2H-MoSe2 [P63/mmc], Mg on Mo's site
functional: DD-RSH-CAM
transition level above valence band (0/-1): 0.26 eV
transition level below conduction band (0/-1): 1.12 eV
transition level above valence band (-1/-2): 1.00 eV
transition level below conduction band (-1/-2): 0.38 eV